Calculated properties

| Crystal | Space group | System | Method | Result |
|---|---|---|---|---|
| Al4GeO8 | C2/m | (001) surface, film 15.1 angstroms in thickness | DFT-PBE | electron affinity 4.56 eV |
| Nb2ZrCN2 | Immm | (010) surface, film 4.5 angstroms in thickness | DFT (r2SCAN) | mean distance to the nearest neighbour 2.158 Å; distance between the film's outermost nuclei 2.463 Å; shortest distance between two atoms 2.123 Å |